r2SCAN run on aluminium antimonide (space group F-43m, cubic), coherent (111) twin boundary, rotational twin, in-plane biaxial tension, ε = +2%, periodic array with 36 Å spacing (remark: not checked against measurements; a shift away from the gap comes only from the repetition) finished: computed band-gap shrinkage = 0.049 eV, valence band maximum relative to that of the perfect crystal = -0.003 eV, conduction band minimum relative to that of the pristine bulk = -0.051 eV
r2SCAN run on a-Ga-Zn-O (cation ratio Ga:Zn = 1:5), Zn atom (bonded to 4 O; 2.71 Å from the defect) at an O vacancy holding one H (charge +1; as H on metal; the missing O was bonded to 4 Zn; nearest metals Zn at 1.8 Å, Zn at 1.9 Å, Zn at 1.9 Å, Zn at 2.7 Å and Ga at 3.8 Å) (remark: not checked against measurements; a learned potential made the glass; without the cell's charged background, about 0.2 eV higher per unit of positive charge; with the core hole its sign may differ) finished: initial-state zinc 1s core-electron binding energy minus its mean value in the film without defects = 0.60 eV, initial-state chemical shift of the Zn 1s XPS binding energy from the same atom's defect-free value = 0.49 eV
LAK on r2SCAN geometries run on amorphous In-Ga-Zn oxide (In:Ga:Zn = 2:1:1), O atom (bonded to 3 In; 3.04 Å from the defect) at interstitial H (charge -1; as H on metal; nearest metals Ga at 1.8 Å, In at 2.0 Å, Zn at 2.5 Å, In at 3.1 Å and Ga at 3.2 Å) (remark: such values missed their lab check; a learned potential made the glass; usually not the lowest form at this charge) finished: oxygen-17 quadrupolar coupling C_Q = 4.97 MHz
PBE0-D3(BJ)//ωB97X-D3(BJ) run on gas-phase ion-pair formation e⁻ + NEt3 → NEt2⁺ (rearranged) + C2H5⁻ + e⁻, parent molecule: triethylamine (remark: not checked against measurements) finished: thermochemical threshold at 0 K = 8.52 eV
HSE06-D3(BJ)//r2SCAN+rVV10 run on otherwise uncovered (10-10) surface of AlN, reaction NH2* → NH* + H* (decomposition of an adsorbed fragment; the group's H moves to a surface N atom that is three or more bonds from its site, and its N atom bonds to a surface Al atom that is two bonds from its site) at two bonded surface atoms (Al-NH2 and N-H), slab model with a 1.23 nm² lateral cell (remark: not checked against measurements; the initial surface has a lower form) finished: Δ_rE = 0.50 eV
r2SCAN with semicore states run on amorphous In-Ga-Zn oxide (In:Ga:Zn = 5:1:6), Zn atom (bonded to 4 O at 1.88 to 2.04 Å), defect-free, quenched sample 1 (remark: such values missed their lab check; a learned potential made the glass; the sign means little, as η is near 1) finished: ⁶⁷Zn quadrupole coupling C_Q (eQV_zz/h) = -19.9 MHz
r2SCAN-D4/SMD//B3LYP-D4 run on aqueous cleavage of the B-O bond of B(OH)2-OSi(OH)3 (a cluster model of borosilicate glass) by HF with H3PO4, associative route in 1 M pre-associated etchant with 3 extra explicit solvent waters (remark: this method missed its lab check) finished: largest free energy barrier at 25 °C measured from the reactants or any preceding minimum = 47.8 kJ mol⁻¹, lg(k/s⁻¹) per bond from Eyring theory at 25 °C and c(preassociated etchant) = 1 mol/L = 4.4
PBEsol Born charges run on hydroxylated α-cristobalite SiO2(101) (single silanols, 4.9 OH/nm²), cell's unreacted O-H bonds (3, held in place) around the step O-H* + HfCl4 → O-HfCl3* + HCl, computational cell 1.6 nm² in area (remark: not checked against measurements; rough, from few k-points) finished: total IR intensity of their stretching modes before the reaction step (electric field normal to the surface) = 22 km/mol
r2SCAN run on WN (space group Pm-3m), Ru on N's site, rich limits set by the pure elements or spontaneous vacancies, ignoring other compounds (remark: not checked against measurements) finished: defect formation energy of dissolved Ru, W-rich chemical potentials, bulk Ru reference = 1.79 eV, defect formation energy of dissolved Ru, N-rich chemical potentials, bulk Ru reference = 2.75 eV
optB88-vdW//rev-vdW-DF2 run on surface reaction W(OH)Cl4_ads → WOCl4_ads + H_ads on single-crystal W(110) (remark: this method puts whole depositions too far uphill) finished: reaction energy relative to isolated adsorbed species, without coadsorbate interactions = -0.71 eV
DD-r2SCAN run on β-gallia (space group C2/m, monoclinic), oxygen vacancy, 4-fold Ga-coordinated O site, mean distance 2.01 Å, total magnetic moment 0 μB for q = +2 and 1 μB for q = +1, metastable configuration for q = +1 (remark: one charge is never the lowest (negative U); such values missed their lab check) finished: Franck–Condon energy E_FC in final charge state +2, from the ground-state geometry of initial charge state +1 = 1.22 eV, S (q = +2, from the q = +1 geometry) = 35, effective vibrational energy ħΩ of the charge +2 state along the +2/+1 configuration coordinate = 30 meV, effective vibrational energy ħΩ of the charge +1 state along the +2/+1 configuration coordinate = 26 meV
RPBE//rev-vdW-DF2 run on bond-breaking step that turns adsorbed CH2C into adsorbed CHC plus hydrogen adatom on Al/Co-terminated CoAl(110) (remark: not checked against measurements) finished: reaction energy relative to isolated adsorbed species, without coadsorbate interactions = 0.16 eV
r2SCAN run on t-HfO2:Ba (P42/nmc) with 3.12% Ba on the cation sublattice and 1.56% charge-compensating V_O on the O sublattice, film constrained in plane to the (111) net of the polar phase, biaxially strained by -2%, own lowest-energy orientation, alloy modeled by one Hf31BaO63 SQS (remark: the same calculation in r2SCAN+rVV10 missed its lab check; the tetragonal cell is distorted, and is tetragonal only on average) finished: energy relative to the polar orthorhombic Pca2_1 film = 34.6 meV per formula unit
r2SCAN with spin–orbit coupling + a Boltzmann size-effect model run on Ta2Be (space group I4/mcm, tetragonal), single-crystalline, specularity parameter p = 0, average over crystal orientations (remark: not checked against measurements; its bulk resistivity comes from a calculation that missed its lab check) finished: resistivity at 295 K for a film thickness of 5 nm = 47.4 uOhm cm, resistivity at 295 K for a film thickness of 10 nm = 40.8 uOhm cm, resistivity at 295 K for a film thickness of 20 nm = 37.6 uOhm cm, resistivity at 295 K for a film thickness of 50 nm = 35.8 uOhm cm
harmonic transition-state theory on RPBE//rev-vdW-DF2 run on CHCC* dissociation into CHC* and C* on the Al/Sc-terminated Al3Sc(111) surface (remark: an adsorbed atom has sunk below the surface; a much lower path may exist) finished: log10 of the reverse reaction rate per site in s⁻¹ at unit coverages and 300 °C = 3.2
LAK ΔSCF on r2SCAN geometries run on amorphous HfO2 between Ti3AlC(001) electrodes, O atom (bonded to 3 Hf at 2.06 to 2.07 Å; 2.4 Å from the defect's centre; 3.9 Å into the amorphous HfO2 from the electrode's outer plane) at an O vacancy (1.8 Å into the amorphous HfO2 from the electrode's outer plane) in a stack (remark: atoms' shifts narrowly missed their lab check; one small model of the interface; the stack's own moments are left out; the shift's zero is unsure by a few tenths of an eV) finished: O 1s BE shift (reference: mean peak position in defect-free amorphous HfO2, 3–5.5 Å from the metal) = -0.57 eV